Relaxed structures from a DFT study of Mg on Si's site next to vanadium (V, which isn't a vacancy) on Si's site in SiC (P63mc); 4H polytype, on the hexagonal site of Si and the quasi-cubic site of Si

They can include metastable forms, forms that only their symmetry keeps from distorting, and reference structures, such as a clean host or a free molecule. Many lattices were held, and may come from another functional. Learned potentials proposed many of the starting structures, and made any amorphous part.

A supercell with the defect (80 C, 1 Mg, 78 Si and 1 V atoms, net moment 1 μB), relaxed in HSE06:
160
Lattice="-6.1558 10.6622 0 7.6948 -2.6655 -10.0772 -12.3116 -5.3311 0" pbc="T T T"
Si -6.157 -5.333 -10.069
Si -0.002 -5.322 -10.063
Si 1.542 -2.666 -10.076
Si -6.176 -0.013 -10.074
Si -3.057 -0.011 -10.075
Si -7.706 2.669 -10.062
Si -1.528 2.668 -10.064
Si -3.071 5.339 -10.065
C -6.156 -5.335 -8.17
C -3.063 -5.323 -8.206
C -7.705 -2.663 -8.206
C -4.604 -2.659 -8.207
C -1.533 -2.661 -8.188
C 1.541 -2.662 -8.186
C 4.616 -2.672 -8.203
C -9.237 -0.002 -8.19
C -6.158 -0.002 -8.186
C -3.075 0.003 -8.189
C -0.002 0.002 -8.189
C 3.066 0.007 -8.207
C -10.772 2.659 -8.203
C -7.698 2.665 -8.178
C -4.617 2.671 -8.185
C -1.535 2.667 -8.18
C 1.537 2.667 -8.189
C -6.15 5.338 -8.179
C -3.076 5.334 -8.181
C 0 5.332 -8.189
Si -4.588 -6.225 -7.562
Si -3.072 -3.556 -7.565
Si 0.004 -3.55 -7.553
Si -6.153 -3.534 -7.593
Si -7.701 -0.893 -7.563
Si -4.614 -0.888 -7.562
Si -1.537 -0.887 -7.556
Si 1.536 -0.885 -7.554
Si 4.584 -0.899 -7.55
Si -9.238 1.775 -7.56
Si -6.156 1.778 -7.557
Si -3.078 1.781 -7.558
Si 0 1.776 -7.555
Si 3.074 1.773 -7.565
Si -7.689 4.447 -7.552
Si -4.614 4.446 -7.552
Si -1.538 4.446 -7.555
Si 1.536 4.443 -7.56
Si -3.077 7.11 -7.554
Si -0.002 7.113 -7.567
C -7.873 -6.303 -5.734
C -9.249 -3.56 -5.666
C -3.069 -3.558 -5.669
C -6.151 -3.323 -5.745
C -10.779 -0.891 -5.662
C -7.7 -0.884 -5.667
C -4.606 -0.87 -5.664
C -1.552 -0.889 -5.662
C 1.492 -0.885 -5.659
C -12.316 1.783 -5.668
C -9.218 1.753 -5.665
C -6.153 1.769 -5.662
C -3.076 1.781 -5.663
C -0.008 1.776 -5.66
C -10.594 4.364 -5.737
C -7.652 4.443 -5.658
C -4.608 4.431 -5.659
C -1.536 4.443 -5.66
C -6.155 7.107 -5.66
C -3.097 7.076 -5.66
Mg -6.17 -5.373 -5.05
Si 3.051 -0.023 -5.057
Si -10.762 2.67 -5.073
Si -9.203 5.317 -5.052
Si -1.569 8.006 -5.081
Si -7.729 -2.668 -5.029
Si -1.535 -2.666 -5.042
Si -4.584 -2.648 -5.035
Si -9.243 -0.01 -5.037
Si -6.154 -0.004 -5.04
Si -3.073 0.009 -5.038
Si -0.02 0 -5.038
Si -7.687 2.666 -5.044
Si -4.616 2.661 -5.04
Si -1.538 2.669 -5.041
Si 1.53 2.663 -5.04
Si -6.135 5.331 -5.039
Si -3.079 5.319 -5.039
Si -0.002 5.338 -5.044
Si -4.621 7.999 -5.044
C -12.312 0 -3.15
C -9.23 -0.009 -3.15
C -6.156 -0.009 -3.151
C -10.727 2.65 -3.162
C -13.897 2.654 -3.163
C -7.685 2.662 -3.152
C -4.616 2.661 -3.15
C -1.541 2.664 -3.151
C -7.696 7.996 -3.152
C -4.626 7.997 -3.151
C -9.248 -5.329 -3.149
C -10.777 -2.666 -3.149
C -7.697 -2.676 -3.143
C -4.614 -2.676 -3.146
C -3.08 -0.002 -3.149
C -0.01 0.001 -3.147
C -9.222 5.332 -3.15
C -6.148 5.331 -3.15
C -3.079 5.324 -3.148
C -12.315 5.326 -2.91
Si -10.783 -4.443 -2.52
Si -7.731 -4.445 -2.474
Si -12.315 -1.781 -2.52
Si -9.237 -1.782 -2.514
Si -6.154 -1.785 -2.516
Si -3.073 -1.778 -2.518
Si -13.853 0.876 -2.517
Si -10.77 0.872 -2.514
Si -7.69 0.886 -2.52
Si -4.618 0.884 -2.52
Si -1.542 0.89 -2.516
V -12.311 3.549 -2.514
Si -3.077 3.549 -2.518
Si -15.414 3.567 -2.514
Si -9.206 3.566 -2.515
Si -6.149 3.555 -2.523
Si -10.738 6.222 -2.478
Si -7.684 6.221 -2.521
Si -4.615 6.221 -2.521
Si -6.161 8.886 -2.522
C -10.776 -4.441 -0.624
C -12.311 -1.777 -0.625
C -9.23 -1.774 -0.625
C -6.153 -1.78 -0.62
C -13.852 0.884 -0.625
C -10.764 0.886 -0.627
C -7.691 0.889 -0.624
C -4.617 0.887 -0.627
C -1.54 0.891 -0.623
C -15.395 3.557 -0.618
C -12.31 3.553 -0.577
C -9.226 3.557 -0.621
C -6.156 3.557 -0.631
C -3.077 3.55 -0.625
C -13.869 6.233 -0.589
C -10.751 6.233 -0.592
C -7.69 6.221 -0.624
C -4.617 6.222 -0.628
C -9.23 8.886 -0.626
C -6.157 8.884 -0.628
Si -10.769 -2.663 -0.006
Si -12.306 -0.002 -0.009
Si -9.226 -0.002 0
Si -3.078 -0.001 -0.004
Si -0.004 -0.002 -0.006
Si -7.688 2.665 0
Si -4.622 2.666 -0.007
Si -6.155 5.331 -0.003
Si -3.086 5.326 -0.011
Si -12.311 5.352 -0.001
Si -7.694 7.997 -0.001
Si -4.624 7.995 -0.001
